{"formula": "Mo₂Co₃Al", "sg": "Cmmm", "xc": "vdW-DF2", "density of states within about 0.2 eV of the Fermi energy [states/eV per atom]": 0.893}
{"formula": "Zr3W3Ir2", "sg": "Pmm2", "case": "on the lattice of Zr3Nb3Ir2", "xc": "MS-PBEl", "density of states within about 0.2 eV of the Fermi energy [states/eV per atom]": 0.713}
{"formula": "Fe₃Al₃Si", "sg": "R-3m", "xc": "PBEsol", "density of states within about 0.2 eV of the Fermi energy [states/eV per atom]": 0.791, "shear modulus (VRH average) [GPa]": 112.1, "Hill-averaged Young's modulus [GPa]": 278.0, "C11 [GPa]": 342.7, "C12 [GPa]": 109.6, "C13 [GPa]": 95.28}
{"formula": "WCo₂Zn", "sg": "P4/mmm", "case": "(001) biaxial strain, ε = -0.8%", "xc": "HSE06", "density of states within about 0.2 eV of the Fermi energy [states/eV per atom]": 0.440, "average Fermi velocity [10⁵ m/s]": 6.483}
{"formula": "ScP", "sg": "P63/mmc", "case": "started as NiAs type", "xc": "r²SCAN", "density of states within about 0.2 eV of the Fermi energy [states/eV per atom]": 0.120}
{"formula": "K₂Ag₂CuPdS₄", "sg": "Cm", "xc": "HSE06", "remark": "doubtful: the cell's symmetry or starting geometry may have kept it from a lower structure", "density of states within about 0.2 eV of the Fermi energy [states/eV per atom]": 0.234}
{"formula": "W₂CoAg", "sg": "Pmm2", "case": "pressure: 6 GPa", "xc": "mTASK", "density of states within about 0.2 eV of the Fermi energy [states/eV per atom]": 0.704, "average Fermi velocity [10⁵ m/s]": 3.644}
{"formula": "Hf₃AlAs", "sg": "Cmcm", "xc": "HSE06", "density of states within about 0.2 eV of the Fermi energy [states/eV per atom]": 0.477}
{"formula": "IrCuAl₂", "sg": "Cmme", "case": "ε_[010] = -2.4%, uniaxial", "xc": "rMS-RPBEl", "density of states within about 0.2 eV of the Fermi energy [states/eV per atom]": 0.086}
{"formula": "RuZn₄Cd₂", "sg": "I4/mmm", "xc": "PBEsol+SOC", "density of states within about 0.2 eV of the Fermi energy [states/eV per atom]": 0.418}
{"formula": "WPtNi₂Al₄", "sg": "R3m", "case": "ε_[11-20] = +0.75%, uniaxial", "xc": "HSE06", "density of states within about 0.2 eV of the Fermi energy [states/eV per atom]": 0.396, "elastic strain energy [meV per atom]": 0.214, "uniaxial stress (tension positive) [GPa]": 0.687}
{"formula": "CaZrPI", "sg": "R3m", "case": "on the lattice of SrZrPI", "xc": "HSE06", "remark": "doubtful: the average over energy may be far from the value at the Fermi level itself, and can even change the other way", "density of states within about 0.2 eV of the Fermi energy [states/eV per atom]": 0.212}